Simulation summary

[r²SCAN-D4//PBE0-D3(BJ)] the gas-phase reaction CoCp(cod) + H2 → CoH(cod) + CpH, cod: 1,5-cyclooctadiene (remark: not checked against measurements; the saddle lies below the separated products; the products need a change of spin; oxidative addition wasn't searched): single-step enthalpy barrier at 298 K from separated reactants = 215.1 kJ/mol
[r²SCAN molecular dynamics] H-covered Si(111) with one H adsorbed on each first-layer Si atom, recoil ejection of SiH from the surface, SiH group with 3 Si–Si bonds to the solid and its Si at 1.50 Å below the outermost atom, launched as a whole with 8.74 eV along the outward normal, 1.15 nm² surface cell, T = 0 K, single trajectory: magnetic moment summed over the atomic spheres of the SiH at 7.2 fs = 0.00 Bohr magnetons, magnetic moment summed over the atomic spheres of the SiH at 15.06 fs = 0.00 Bohr magnetons, magnetic moment summed over the atomic spheres of the SiH at 25.26 fs = 0.00 Bohr magnetons, magnetic moment summed over the atomic spheres of the SiH at 37.77 fs = 0.36 Bohr magnetons, magnetic moment summed over the atomic spheres of the SiH at 56.36 fs = 0.21 Bohr magnetons, magnetic moment summed over the atomic spheres of the SiH at 79.9 fs = 0.25 Bohr magnetons
[HSE06 on r²SCAN geometries] amorphous InGaO_x (In/Ga = 1/1), O atom (bonded to 2 In and 1 Ga; to 3 In and 1 Ga without the defect; 2.41 Å from the defect) at an O vacancy (charge +2; the missing O was bonded to 2 In and 1 Ga; nearest metals Ga at 2.5 Å, In at 2.5 Å, In at 2.6 Å, Ga at 2.7 Å and In at 3.4 Å) (remark: such values missed their lab check; a learned potential made the glass): ¹⁷O quadrupolar coupling constant C_Q = 5.44 MHz
[ωB97M-V//PBE0-D3(BJ)] gas-phase reaction Mo2O4Cl4 → 2 MoO2Cl2 (remark: not checked against measurements): reaction enthalpy for dissociation at 298 K = 23.1 kJ/mol
[HISS] N on O's site in amorphous In-Ga oxide (In:Ga = 3:1), at an O site originally bonded to In at 2.14 Å, In at 2.19 Å, In at 2.28 Å (remark: a learned potential made the glass; not checked against measurements, and a related check on crystals missed; a single hole may be bound too weakly; one site in one model): Ec − ε(0/+1) = 0.43 eV, Ec − ε(-1/0) = 0.77 eV, ε(0/+1) − Ev = 2.86 eV, ε(-1/0) − Ev = 2.52 eV
[HSE06 (partly with r²SCAN force constants) + T-matrix and Boltzmann transport] B4 ZnO, substitutional Sb impurity at the Zn site (Sb_{Zn}), q = +3, n_def = 1 × 10²⁰ cm⁻³, no scattering by free carriers (remark: the same calculation in r2SCAN missed its lab check on dopants that give free carriers; the defect's scattering is probably a little low; the change in the bonds probably reaches beyond the atoms calculated): mean phonon-defect scattering rate τ⁻¹ at a frequency of 1.5 THz = 13 ns⁻¹, mean phonon-defect scattering rate τ⁻¹ at a frequency of 2 THz = 69 ns⁻¹, mean phonon-defect scattering rate τ⁻¹ at a frequency of 3 THz = 120 ns⁻¹, mean phonon-defect scattering rate τ⁻¹ at a frequency of 4 THz = 110 ns⁻¹
[B2GP-PLYP-D3(BJ)//ωB97X-D3(BJ)] dissociative electron attachment to gas-phase IrH(PF3) yielding H⁻ and Ir(PF3) (remark: not checked against measurements; includes a large, rough spin-orbit shift): 0 K thermochemical limit for the reaction = 2.20 eV
[HSE06 hybrid DFT] 4H-SiC, C interstitial (C_{i}), 4H polytype, charge -1, spin 1/2, about Cs symmetry, nucleus: C with 4 Si at 1.86 to 1.89 Å, 2.79 Å from the atom with the most spin, mean of 2 alike: principal ¹³C hyperfine coupling constant of smallest magnitude = 13.9 MHz, middle principal component of the carbon-13 HFC tensor (ordered by magnitude) = 14.0 MHz, ¹³C hyperfine tensor eigenvalue with the largest absolute value = 21.4 MHz, part of the ¹³C hyperfine constant a_iso due to core-electron spin polarization = -1.98 MHz